## low-density amorphous InGaZnO4 (4.75 g/cm³), O atom (bonded to 2 Ga and 1 Zn at 1.82 to 1.99 Å), defect-free, quenched sample 3
LAK on r2SCAN geometries results
remark: such values missed their lab check; a learned potential made the glass
¹⁷O QCC (C_Q): 4.59 MHz